First-principles data

formula & case & method & remark & result \\
\hline
amorphous InGaO_x (In/Ga = 1/1) & In atom (bonded to 6 O; to 7 O without the defect; 2.21 Å from the defect) at an O vacancy holding one H (charge -1; as H on metal; the missing O was bonded to 2 In and 2 Ga; nearest metals Ga at 1.9 Å, In at 2.1 Å, In at 2.2 Å, Ga at 2.3 Å and Ga at 3.6 Å) & LAK on r2SCAN geometries & such values missed their lab check, which had only other elements; a learned potential made the glass; metals trap two of the electrons, and in HSE06 such forms are almost never as stable as charge +1 & quadrupole coupling C_Q of ¹¹⁵In -115 MHz \\
amorphous InGaO_x (In/Ga = 2/1) & In atom (bonded to 6 O; 2.77 Å from the defect) at interstitial H (charge +1; as a hydroxyl; nearest metals In at 2.5 Å, In at 2.6 Å, In at 2.8 Å, Ga at 2.8 Å and In at 3.1 Å) & LAK on r2SCAN geometries & such values missed their lab check, which had only other elements; a learned potential made the glass & quadrupole coupling C_Q of ¹¹⁵In 37 MHz \\
amorphous In-Ga-Zn oxide (In:Ga:Zn = 2:3:1) & In atom (bonded to 6 O at 2.20 to 2.34 Å), defect-free, quenched sample 7 & HSE06 on r2SCAN geometries & such values missed their lab check, which had only other elements; a learned potential made the glass; the sign means little, as η is near 1 & quadrupole coupling C_Q of ¹¹⁵In -161 MHz \\
amorphous In-Zn oxide (In:Zn = 5:1) & In atom (bonded to 6 O; 3.18 Å from the defect) at two interstitial H from a split H2 (charge 0; as one H on metal and a hydroxyl; the metals nearest to either H are In at 1.8 Å, Zn at 2.3 Å, In at 2.6 Å, In at 2.8 Å and In at 3.2 Å) & HSE06 on r2SCAN geometries & such values missed their lab check, which had only other elements; a learned potential made the glass & quadrupole coupling C_Q of ¹¹⁵In -268 MHz \\
amorphous In-Ga-Zn oxide (In:Ga:Zn = 10:1:1) & In atom (bonded to 6 O; 3.85 Å from the defect) at an O vacancy (charge +2; the missing O was bonded to 4 In; nearest metals In at 2.0 Å, In at 2.2 Å, In at 2.3 Å, In at 2.3 Å and Ga at 3.4 Å) & r2SCAN meta-GGA & such values missed their lab check, which had only other elements; a learned potential made the glass & quadrupole coupling C_Q of ¹¹⁵In -197 MHz; field-gradient asymmetry η 0.52 \\
amorphous InZnO_x (In/Zn = 2/1) & In atom (bonded to 5 O at 2.05 to 2.34 Å), defect-free quenched configuration #8 & r2SCAN meta-GGA & such values missed their lab check, which had only other elements; a learned potential made the glass & quadrupole coupling C_Q of ¹¹⁵In -247 MHz; field-gradient asymmetry η 0.67 \\
amorphous InGaZnO_x (In/Ga/Zn molar ratio 3/1/1) & In atom (bonded to 4 O at 2.05 to 2.10 Å), defect-free quenched configuration #5 & HSE06 on r2SCAN geometries & such values missed their lab check, which had only other elements; a learned potential made the glass & quadrupole coupling C_Q of ¹¹⁵In 239 MHz \\
amorphous InGaO_x (In/Ga = 1/2) & In atom (with a share of the trapped electrons; neighbours O at 2.10, 2.10 and 2.14 Å; nearest metal Ga at 2.54 Å; 4.96 Å from the defect) at interstitial H (charge -1; as a hydroxyl; nearest metals Ga at 2.4 Å, Ga at 2.4 Å, Ga at 2.5 Å, In at 2.6 Å and Ga at 3.1 Å) & r2SCAN meta-GGA & such values missed their lab check, which had only other elements; a learned potential made the glass; metals trap two of the electrons, and in HSE06 such forms are almost never as stable as charge +1; includes a lasting rearrangement of the glass & quadrupole coupling C_Q of ¹¹⁵In -315 MHz; field-gradient asymmetry η 0.77 \\
amorphous InGaZnO_x (In/Ga/Zn molar ratio 3/2/1) & In atom (bonded to 5 O; 3.47 Å from the defect) at interstitial H (charge +1; as a hydroxyl; nearest metals Ga at 2.2 Å, Ga at 2.4 Å, Zn at 2.5 Å, In at 3.0 Å and In at 3.0 Å) & LAK on r2SCAN geometries & such values missed their lab check, which had only other elements; a learned potential made the glass; the sign means little, as η is near 1 & quadrupole coupling C_Q of ¹¹⁵In 189 MHz \\
amorphous In-Ga-Zn oxide (In:Ga:Zn = 2:1:3) & In atom (with a share of the trapped electrons; neighbours O at 2.09, 2.12, 2.27 and 2.54 Å; nearest metal Zn at 2.54 Å; 5.04 Å from the defect) at interstitial H (charge -1; as a hydroxyl; nearest metals Zn at 2.3 Å, Zn at 2.4 Å, Zn at 2.5 Å, Zn at 2.6 Å and In at 2.8 Å) & r2SCAN meta-GGA & such values missed their lab check, which had only other elements; a learned potential made the glass; metals trap two of the electrons, and in HSE06 such forms are almost never as stable as charge +1; includes a lasting rearrangement of the glass & quadrupole coupling C_Q of ¹¹⁵In -470 MHz; field-gradient asymmetry η 0.25 \\
amorphous InGaZnO_x (In/Ga/Zn molar ratio 1/1/4) & In atom (with a share of the trapped electrons; neighbours O at 2.07, 2.18, 2.41, 2.46 and 2.55 Å; nearest metal In at 2.94 Å; 3.82 Å from the defect) at interstitial H (charge -1; as a hydroxyl; nearest metals Zn at 2.5 Å, Zn at 2.5 Å, Zn at 2.5 Å, Zn at 2.8 Å and Ga at 3.2 Å) & LAK on r2SCAN geometries & such values missed their lab check, which had only other elements; a learned potential made the glass; it may ionize in a larger cell; metals trap two of the electrons, and in HSE06 such forms are almost never as stable as charge +1 & quadrupole coupling C_Q of ¹¹⁵In -369 MHz; field-gradient asymmetry η 0.52 \\
amorphous InZnO_x (In/Zn = 1/2) & In atom (bonded to 5 O; 3.90 Å from the defect) at an O vacancy holding two H (charge +2; as one H on metal and a hydroxyl; the missing O was bonded to 2 In and 1 Zn; nearest metals Zn at 1.9 Å, In at 2.0 Å, In at 2.0 Å, In at 3.2 Å and Zn at 3.9 Å) & r2SCAN meta-GGA & such values missed their lab check, which had only other elements; a learned potential made the glass & quadrupole coupling C_Q of ¹¹⁵In 143 MHz; field-gradient asymmetry η 0.87 \\
amorphous InZnO_x (In/Zn = 1/3) & In atom (bonded to 6 O; 3.38 Å from the defect) at interstitial H (charge -1; as a hydroxyl; nearest metals In at 2.4 Å, In at 2.5 Å, Zn at 2.6 Å, Zn at 2.8 Å and In at 3.0 Å) & HSE06 on r2SCAN geometries & such values missed their lab check, which had only other elements; a learned potential made the glass; it may ionize in a larger cell; metals trap two of the electrons, and in HSE06 such forms are almost never as stable as charge +1 & quadrupole coupling C_Q of ¹¹⁵In -246 MHz \\
amorphous InGaZnO4 (cooled at 270 K/ps) & In atom (bonded to 6 O; 2.98 Å from the defect) at interstitial H (charge +1; as a hydroxyl; nearest metals Zn at 2.3 Å, Zn at 2.5 Å, Ga at 2.7 Å, Ga at 3.0 Å and In at 3.0 Å) & r2SCAN meta-GGA & such values missed their lab check, which had only other elements; a learned potential made the glass & quadrupole coupling C_Q of ¹¹⁵In -175 MHz; field-gradient asymmetry η 0.32 \\
amorphous InGaZnO_x (In/Ga/Zn molar ratio 4/1/1) & In atom (bonded to 6 O; 3.91 Å from the defect) at interstitial H (charge -1; as a hydroxyl; nearest metals Ga at 2.5 Å, Ga at 2.5 Å, In at 2.6 Å, In at 2.7 Å and In at 2.8 Å) & LAK on r2SCAN geometries & such values missed their lab check, which had only other elements; a learned potential made the glass; the structure isn't a minimum in HSE06; metals trap two of the electrons, and in HSE06 such forms are almost never as stable as charge +1 & quadrupole coupling C_Q of ¹¹⁵In -162 MHz \\
amorphous InGaO_x (In/Ga = 1/5) & In atom (bonded to 6 O; 3.24 Å from the defect) at an O vacancy holding two H (charge +2; as one H on metal and a hydroxyl; the missing O was bonded to 3 Ga; nearest metals Ga at 1.8 Å, Ga at 2.1 Å, Ga at 2.1 Å, Ga at 3.1 Å and Ga at 3.6 Å) & LAK on r2SCAN geometries & such values missed their lab check, which had only other elements; a learned potential made the glass & quadrupole coupling C_Q of ¹¹⁵In -313 MHz \\